Calculated properties

HF on α-quartz SiO₂(0001) with a surface F density of 9.7 nm⁻², non-dissociative adsorption, θ = 0.70 nm⁻² by rev-vdW-DF2//r²SCAN+rVV10 (remark: not checked against measurements) -> ΔE_ads (negative means binding) -0.22 eV